When substitutional arsenic on the tellurium site (As<sub>Te</sub>) (site 4 of 5) in Cd<sub>2</sub>Zn<sub>3</sub>Te<sub>5</sub> (R3m, #160) (1-in-20 replacement) is calculated with r2SCAN+D4, the substitutional energy is 1.4 eV.
We ran MACE-MPA-0 (machine-learned potential) on substitutional iron on the cobalt site (Fe<sub>Co</sub>) in L12-ordered CoPt<sub>3</sub> (1-in-8 replacement) and found that its substitutional energy is -0.6 eV.
When substitutional bismuth on the tellurium site (Bi<sub>Te</sub>) in Zr<sub>2</sub>N<sub>2</sub>Te (P6<sub>3</sub>/mmc, #194) (1-in-6 replacement) is calculated with PET-MAD-S 1.6 (machine-learned potential), the substitutional energy is 1.8 eV.
When substitutional nitrogen on the arsenic site (N<sub>As</sub>) in Al<sub>4</sub>PAs<sub>2</sub>Sb (Amm2, #38) (1-in-12 replacement) is calculated with DFT-PBEsol, the substitutional energy is -0.2 eV.
When substitutional tin on the silicon site (Sn<sub>Si</sub>) in Ti<sub>2</sub>SiN (P6<sub>3</sub>/mmc, #194) (1-in-8 replacement) is calculated with vdW-DF2 (remark: doubtful: it includes the strain energy of another functional's geometry), the substitutional energy is 1.0 eV.
When substitutional molybdenum on the tantalum site (Mo<sub>Ta</sub>) in TaS<sub>2</sub> (R-3m, #166) (1-in-8 replacement) is calculated with r2SCAN+D3(BJ)-ATM+SOC (remark: doubtful: it includes the strain energy of another functional's geometry), the substitutional energy is 1.5 eV.
We ran BEEF-vdW on substitutional copper on the cobalt site (Cu<sub>Co</sub>) (12-fold site) in Ti<sub>4</sub>Co<sub>7</sub>Ge<sub>3</sub>Si<sub>3</sub> (R3m, #160) (1-in-14 replacement) (remark: doubtful: it includes the strain energy of another functional's geometry) and found that its substitutional energy is 1.0 eV.
When substitutional antimony on the selenium site (Sb<sub>Se</sub>) (site 1 of 4) in Zn<sub>3</sub>In<sub>2</sub>Se<sub>6</sub> (R3, #146) (1-in-18 replacement) is calculated with BEEF-vdW, the substitutional energy is 2.1 eV.
When substitutional iodine on the selenium site (I<sub>Se</sub>) (site 3 of 4) in NbWS<sub>2</sub>Se<sub>2</sub> (P3m1, #156) (1-in-16 replacement) is calculated with SevenNet-0 (machine-learned potential) (remark: doubtful: it includes the strain energy of another functional's geometry), the substitutional energy is 0.4 eV.
When substitutional sulfur on the oxygen site (S<sub>O</sub>) in Ca<sub>4</sub>OCl<sub>6</sub> (P6<sub>3</sub>mc, #186) (1-in-4 replacement) is calculated with r2SCAN+D3(BJ), the substitutional energy is 3.3 eV.
We ran r2SCAN+rVV10 on substitutional nickel on the aluminum site (Ni<sub>Al</sub>) in LaYAl<sub>2</sub> (Fm-3m, #225) (1-in-16 replacement) (remark: doubtful) and found that its substitutional energy is 1.0 eV.
When substitutional iron on the tantalum site (Fe<sub>Ta</sub>) in TaMoS<sub>4</sub> (R3m, #160) (1-in-4 replacement) is calculated with PET-OMat-S (machine-learned potential) (remark: doubtful: it includes the strain energy of another functional's geometry), the substitutional energy is 1.8 eV.
We ran DFT-r2SCAN on substitutional gallium on the tin site (Ga<sub>Sn</sub>) in YRh<sub>5</sub>SnP<sub>2</sub> (P4/mmm, #123) (1-in-4 replacement) and found that its substitutional energy is 0.3 eV.
We ran PET-OMat-S (machine-learned potential) on substitutional iridium on the nickel site (Ir<sub>Ni</sub>) in FePt<sub>2</sub>Ni (P4/mmm, #123) (1-in-8 replacement) and found that its substitutional energy is 0.5 eV.
When substitutional iron on the zirconium site (Fe<sub>Zr</sub>) (12-fold site) in Zr<sub>5</sub>Te<sub>4</sub> (I4/m, #87) (1-in-15 replacement) is calculated with r2SCAN+rVV10, the substitutional energy is 1.4 eV.
We ran PET-MAD-S 1.6 (machine-learned potential) on Al substituting for Ge (next to 6 Cu and 3 Rh) in CuRhGe (P-62m) (1 in 9) (remark: doubtful: it relaxed to a cell whose proportions differ from the given one's by over 8%) and found that its substitutional energy is -0.6 eV.
We ran DFT-HSE06 on substitutional zirconium on the yttrium site (Zr<sub>Y</sub>) in Y<sub>2</sub>CuO<sub>4</sub> (Cmce, #64) (1-in-8 replacement) and found that its substitutional energy is -1.3 eV.
We ran DFT-HSE06 on Pt substituting for Cu in SrCu2Si2 (I4/mmm) (1 in 10) and found that its substitutional energy is -1.7 eV.
When substitutional platinum on the nickel site (Pt<sub>Ni</sub>) in Y<sub>12</sub>Ni<sub>6</sub>Sn (Im-3, #204) (1-in-12 replacement) is calculated with r2SCAN-L (remark: doubtful: it includes the strain energy of another functional's geometry), the substitutional energy is -1.6 eV.
We ran PBEsol+D3 on substitutional copper on the zinc site (Cu<sub>Zn</sub>) (site 6 of 6) in CdZn<sub>3</sub>S<sub>2</sub>Te<sub>2</sub> (Cm, #8) (1-in-12 replacement) (remark: doubtful: it includes the strain energy of another functional's geometry) and found that its substitutional energy is 1.0 eV.
We ran MACE-MPA-0 (machine-learned potential) on substitutional palladium on the silicon site (Pd<sub>Si</sub>) in ilmenite-type MgSiO<sub>3</sub> (1-in-14 replacement) and found that its substitutional energy is 7.1 eV.
When substitutional gallium on the gold site (Ga<sub>Au</sub>) (next to 5 Au, 1 Cu and 5 In) in Au<sub>6</sub>CuIn<sub>3</sub> (R-3, #148) (1-in-24 replacement) is calculated with DFT-PBEsol (remark: doubtful), the substitutional energy is 0.1 eV.
When substitutional silicon on the aluminum site (Si<sub>Al</sub>) (12-fold site) in Pd<sub>5</sub>Al<sub>6</sub> (C2/m, #12) (1-in-30 replacement) is calculated with GAM (remark: doubtful: it includes the strain energy of another functional's geometry), the substitutional energy is 0.1 eV.
When substitutional platinum on the iridium site (Pt<sub>Ir</sub>) in La<sub>2</sub>Ir<sub>3</sub>Ga (R-3m, #166) (1-in-12 replacement) is calculated with DFT-PBEsol, the substitutional energy is -0.7 eV.
We ran PET-OMat-S (machine-learned potential) on Bi substituting for Pb in BaCaPb (Pnma) (1 in 8) and found that its substitutional energy is -0.7 eV.
We ran rVV10 on substitutional phosphorus on the selenium site (P<sub>Se</sub>) (site 7 of 8) in HfZr<sub>2</sub>TiSe<sub>8</sub> (P3m1, #156) (1-in-32 replacement) and found that its substitutional energy is 1.6 eV.
When substitutional aluminum on the germanium site (Al<sub>Ge</sub>) in GeTe<sub>2</sub> (I-4, #82) (1-in-10 replacement) is calculated with DFT-r2SCAN (remark: doubtful: it includes the strain energy of another functional's geometry), the substitutional energy is -0.8 eV.
When substitutional hafnium on the cobalt site (Hf<sub>Co</sub>) in B2 CoGa (1-in-16 replacement) is calculated with DFT-PBEsol, the substitutional energy is 1.2 eV.
We ran DFT-HSE06 on substitutional indium on the silver site (In<sub>Ag</sub>) (site 1 of 2) in TiAg<sub>3</sub>Zn<sub>12</sub> (P4/mmm, #123) (1-in-6 replacement) and found that its substitutional energy is 0.9 eV.
We ran PET-OMAD-S (machine-learned potential) on substitutional zinc on the titanium site (Zn<sub>Ti</sub>) (6-fold site) in Ti<sub>3</sub>C<sub>2</sub>Si MAX phase (1-in-24 replacement) and found that its substitutional energy is 5.3 eV.
We ran mBEEF on substitutional indium on the silver site (In<sub>Ag</sub>) in MgLaAg<sub>2</sub> (P6<sub>3</sub>/mmc, #194) (1-in-16 replacement) (remark: doubtful: it includes the strain energy of another functional's geometry) and found that its substitutional energy is -0.3 eV.
We ran rev-vdW-DF2 on substitutional manganese on the niobium site (Mn<sub>Nb</sub>) (site 2 of 2) in NbSe<sub>2</sub> (P6<sub>3</sub>/mmc, #194) (1-in-12 replacement) and found that its substitutional energy is 1.4 eV.